{"compound": "KMg₄SbBi₂", "space_group": "P4/mmm, No. 123", "system": "+1.6% uniaxial deformation along [001]", "method": "PBEsol", "lowest ω_opt(Γ) (< 0 if imaginary) [cm^-1]": 41.16}
{"compound": "Sn₂GeSi₉", "space_group": "P3m1, No. 156", "method": "rev-vdW-DF2", "ΔEf [eV atom⁻¹]": 0.14}
{"compound": "coesite (SiO₂)", "method": "PBEsol", "lowest ω_opt(Γ) (< 0 if imaginary) [cm^-1]": 75.87, "average electronic part of the relative permittivity": 2.682, "directionally averaged long-wavelength refractive index": 1.637, "measured": "refractive index 1.6 (coesite, at 589 nm); SiO2 (phase not stated): electronic permittivity 2.37"}
{"compound": "Hf₂MnFeRu₄", "space_group": "I4/mmm, No. 139", "method": "PBEsol", "remark": "without LO-TO splitting", "maximum zone-center phonon frequency (no LO-TO splitting) [cm^-1]": 244}
{"compound": "ZnSe", "method": "r2SCAN", "ΔEf [eV atom⁻¹]": -0.85, "measured": "formation enthalpy -163 kJ/mol (298 K)"}
{"compound": "ordered GaP₀.₆Sb₀.₄", "space_group": "Imm2, No. 44", "method": "LDA", "remark": "doubtful: the gap is so narrow that the bands may be crossed or inverted", "theoretical band gap Eg [eV]": 0.06}
{"compound": "spinel Ni₂GeO₄", "method": "r2SCAN", "a [Å]": 8.222, "volumetric mass density [g/cm^3]": 6.071, "nearest-neighbor distance averaged over all atoms [Å]": 1.860, "measured": "a = 8.22 Å (spinel)"}
{"compound": "TiNiGa", "space_group": "I4mm", "method": "HSE06", "ΔEf [eV atom⁻¹]": -0.44}